Computed values

Dy2Ni2Sn (Immm, No. 71) was studied in r2SCAN, where its theoretical density equals 9.52 g cm⁻³, its signed distance to the hull of all other phases (positive above) equals 15 meV atom⁻¹ and its electronic density of states at the Fermi level N(EF) equals 0.63 per eV per atom.